First-principles data

Ga₄PN₃ (Pm3̄m, no. 221) | MACE-MPA-0 (machine-learned potential) (remark: doubtful: the cell and its end members may not have kept one structure) | enthalpy of mixing ΔH_mix from the Fm3̄m end members GaN and GaP: 232.5 meV/atom
Ga₂PN (P4/mmm, no. 123) | HISS (remark: doubtful: the cell and its end members may not have kept one structure) | enthalpy of mixing ΔH_mix from the Fm3̄m end members GaN and GaP: 519.8 meV/atom